First-principles data

compound & system & theory & remark & result \\
\hline
a free-standing (100) film of 8 cation layers cut from rock salt (Fm-3m) AlN & bare & r2SCAN+rVV10 & not checked against measurements; the k-mesh can miss a band edge & ionisation energy (mean of both faces) 4.91 eV; electron affinity (mean of both faces) 1.12 eV; calculated band gap (counting any surface states) 3.79 eV \\
freestanding (101)-oriented ZrO₂ thin film 8 cation layers thick, cut from the ferroelectric orthorhombic Pca2_1 phase & polar axis: c, cell area: 37 Å², positive face: N replaces O, negative face: H⁺ added, 1 of each per cell & HSE06 on r2SCAN+rVV10 geometries & this method missed its lab check; sensitive to the arrangement of H; the k-mesh can miss a band edge & ionisation energy (from the bulk band edge, polarization's positive face) 7.19 eV; ionisation energy (from the bulk band edge, polarization's negative face) 6.64 eV \\
isolated slab of 2 cation layers cleaved from bulk Fm-3m fluorite CeO₂ parallel to (111) & zero adsorbate coverage & r2SCAN+rVV10 & the same calculation in HSE06 missed its lab check; the k-mesh can miss a band edge & ionisation energy (from the bulk band edge, mean of both faces) 6.65 eV \\
T-phase (P42/nmc) Hf₀.₅Zr₀.₅O₂ (001) film with 6 layers of metal ions and vacuum on both sides & 1×2 periodicity, adsorbate-free, plane-by-plane Hf/Zr alternation, hkl relative to a 3.6 × 3.6 × 5.2 Å cell & HSE06 on r2SCAN+rVV10 geometries & not checked against measurements; it may have no barrier to the lower form; only metastable; the k-mesh can miss a band edge & ionisation energy (mean of both faces) 8.34 eV; electron affinity (mean of both faces) 3.15 eV; calculated band gap (counting any surface states) 5.19 eV \\